First-principles data

## (Ca, Si)-codoped w-GaN with Ca on 16.7% and Si on 16.7% of cation sites, (0001) layer biaxially strained by 0%, one quasi-random Ga$_{32}$Ca$_8$Si$_8$N$_{48}$ structure, one polar domain
DFT (PBEsol) results
remark: the same calculation in r2SCAN+rVV10 missed its lab check
effective piezoelectric coefficient d$_{33}$,f of a clamped film along the film normal: 2.80 pm/V

## Ce-doped polar orthorhombic HfO$_2$ (Pca2₁) with Ce on 12.5% of cation sites, (001) layer strained biaxially by -2%, random alloy modelled by a single Hf$_{28}$Ce$_4$O$_{64}$ SQS, no domain walls, long axis as 1 and polarization direction as 3, fluorite taken as the nonpolar reference
r2SCAN meta-GGA results
remark: not checked against measurements
effective piezoelectric coefficient d$_{33}$,f of a clamped film along the film normal: -1.75 pm/V

## polar Pca2₁ Hf$_{0.5}$Zr$_{0.5}$O$_2$ with cation-site fractions of 6.25% Sc and 6.25% P, cell and ions relaxed to zero stress, single Hf$_{14}$Zr$_{14}$Sc$_2$P$_2$O$_{64}$ SQS cell, single-domain state, 1 along the long axis, 3 along P measured from the fluorite phase
DFT-LDA results
remark: not checked against measurements; linear only in small strains; functionals disagree widely
d33,f piezo coefficient of a clamped thin film (c-axis direction): -1.82 pm/V

## polar Pca2₁ ZrO$_2$ with cation-site fractions of 3.12% Si and 3.12% Ce, cell and ions relaxed to zero stress, single Zr$_{30}$SiCeO$_{64}$ SQS cell, single-domain state, 1 along the long axis, 3 along P measured from the fluorite phase
r²SCAN+rVV10 results
remark: not checked against measurements
d33,f piezo coefficient of a clamped thin film (c-axis direction): -5.27 pm/V

## polar Pca2₁ Hf$_{0.5}$Zr$_{0.5}$O$_2$ with cation-site fractions of 6.25% Ge and 6.25% Ce, cell and ions relaxed to zero stress, single Hf$_{14}$Zr$_{14}$Ge$_2$Ce$_2$O$_{64}$ SQS cell, single-domain state, 1 along the long axis, 3 along P measured from the fluorite phase
HSE06 hybrid DFT results
remark: not checked against measurements
d33,f piezo coefficient of a clamped thin film (c-axis direction): -4.73 pm/V

## Al,Cl-codoped polar orthorhombic ZrO$_2$ (Pca2₁) with Al on 6.25% of cation sites and Cl on 3.12% of anion sites, cell and ions relaxed to zero stress, single Zr$_{30}$Al$_2$O$_{62}$Cl$_2$ SQS cell, single-domain state, 1 along the long axis, 3 along P measured from the fluorite phase
DFT (PBEsol) results
remark: not checked against measurements
d33,f piezo coefficient of a clamped thin film (c-axis direction): -5.62 pm/V

## polar Pca2₁ Hf$_{0.5}$Zr$_{0.5}$O$_2$ with cation-site fractions of 6.25% Al and 6.25% P, cell and ions relaxed to zero stress, single Hf$_{14}$Zr$_{14}$Al$_2$P$_2$O$_{64}$ SQS cell, single-domain state, 1 along the long axis, 3 along P measured from the fluorite phase
r2SCAN meta-GGA results
remark: not checked against measurements; functionals disagree widely
d33,f piezo coefficient of a clamped thin film (c-axis direction): -4.24 pm/V

## wurtzite ZnS with Cd on 50% of the cation sites, stress-free, one quasi-random Zn24Cd24S48 cell, single domain
DFT-LDA results
remark: not checked against measurements
d33,f piezo coefficient of a clamped thin film (c-axis direction): 2.68 pm/V